Calculated properties

When Bi3Cd2SbSn2 (C2, #5) is calculated with PBEsol, the formation energy is 0.09 eV atom⁻¹.